| Formula | Symmetry | measured | Theory | Bulk modulus [GPa] |
|---|---|---|---|---|
| monoclinic KCrSb2S7 | C2, No. 5 | - | MACE-MPA-0 (machine-learned potential) | 12 |
| TaC | F-43m | TaC (rock salt, Fm-3m): bulk modulus = 283 GPa (single crystal, from measured single-crystal elastic constants) | LDA | 252 |